| Compound | Symmetry | Case | Theory | Remark | Result |
|---|---|---|---|---|---|
| Ni5V | Cmmm, #65 | uniaxial [001] strain of +1.5% | GGA-PBEsol | - | volume 11 Å³/atom |
| Co3Pt5 | Cmmm | spins ferromagnetic | r²SCAN | - | lattice constant c 3.811 Å; density 17.12 g/cm³; mean distance to the nearest neighbour 2.654 Å |
| In2Zn | Fm-3m, #225 | - | GGA-PBEsol | - | lowest optical phonon at the zone centre (negative if imaginary) 102.9 cm⁻¹ |
| FeNaO6Sb2 | R3, #146 | - | r²SCAN | not the ground state; doubtful | hole mass (harmonic mean over directions) 3.174 m_e |
| CHf2N3Zr2 | P3m1, #156 | at a pressure of 4.5 GPa | r²SCAN | - | density of states within about 0.2 eV of the Fermi level 0.243 states/eV per atom |
| Ta8Ni3Pt | I4122 | - | r²SCAN | - | density of states within about 0.4 eV of the Fermi level 0.795 states/eV per atom; energy relative to the P422 order 2.447 meV/atom |
| Mg2PbTe4Zn | Pm, #6 | - | HSE | - | onset of strong absorption (10 per μm) 2.501 eV; reflectance at 589 nm 27.73 %; refractive index at 589 nm 3.225; extinction coefficient at 589 nm 0.015; refractive index at 193 nm 1.713; extinction coefficient at 193 nm 2.157 |
| HfSn3O8 | Cmmm | -1.5% biaxial strain in the (100) plane | MACE-MPA-0+D3(BJ) (machine-learned potential) | - | energy relative to the unstrained cell 8.395 meV/atom; mean in-plane stress, positive in tension -7.484 GPa |